{"formula": "HfRhGa2", "sg": "Cmcm", "xc": "r²SCAN", "ρ_calc [g/cm3]": 10.81, "formation energy with respect to competing phases [meV/atom]": 34, "E_coh per atom [eV atom⁻¹]": 5.09, "density of states at the Fermi energy [per eV per atom]": 0.39}